* angelellite (Fe4O3(AsO4)2) (P-1): r²SCAN mass density 4.82 g/cm³; vs experimental value: density 4.95 g/cm³ (angelellite, measured specific gravity, natural mineral with some Sb)
* tetragonal Li5Na2O2Cl3 (I4/mmm, No. 139): r²SCAN electronic dielectric permittivity εel (r2SCAN meta-GGA) 2.76
* orthorhombic lanthanum manganese oxide LaMnO3 (Pnma, No. 62): r²SCAN+U mass density 6.62 g/cm³, energy relative to the most stable decomposition products -35 meV/atom, DOS at the Fermi level 0.09 per eV per atom; vs experimental value: density 6.89 g/cm³ (pseudocubic distorted perovskite, calculated from crystal structure)
* monoclinic francium iron tin oxide FrFeSn2O6 (Cm, No. 8): r²SCAN+U maximum on-site magnetic moment 4.02 μB, saturation magnetic polarisation Js 0.00 T, energy change from FM to the most stable non-FM ordering -2 meV per magnetic atom
* AgSbTe2 (R-3m): HSE calculated band gap 0.0 eV; vs experimental value: AgSbTe2 (rocksalt, Fm-3m): band gap 0.01 eV
* hexagonal niobium chromium germanide NbCrGe (P-62m, No. 189): r²SCAN average volume per atom 16 Å3/atom
* tetragonal gadolinium copper silicide GdCu2Si2 (I4/mmm, No. 139): r²SCAN mass density 7.17 g/cm³, cohesive energy (E_coh) 4.84 eV per atom, DOS at the Fermi level 0.23 per eV per atom
* Li5CuSe3 (Imm2): r²SCAN total magnetic moment per atom 0.0 μB/atom
* tetragonal zinc gold gallium telluride Zn2AuGaTe4 (I-42m, No. 121): HSE calculated band gap 1.3 eV
* orthorhombic mercury iron platinum oxide HgFePt2O6 (Cmmm, No. 65): r²SCAN+U calculated smallest direct gap 0.58 eV
* Ag2BeS2 (Ibam): r²SCANh calculated smallest direct gap 1.45 eV, mass density 5.53 g/cm³
* monoclinic manganese rhodium oxide MnRhO3 (C2, No. 5): r²SCAN+U formation energy per atom -1.5 eV per atom